Calculated properties

At the DFT-r2SCAN level, a free-standing 1.11 nm thick (100) film of W (space group Im-3m) (7 atomic layers) (remark: not checked against measurements; the relaxation wasn't fully converged; magnetic here, unlike the bulk, perhaps spuriously) shows an excess energy with respect to bulk at 0 K of 0.787 eV/atom and a (E − E_bulk)/A at 0 K (A the nominal surface area) of 4.38 J/m2.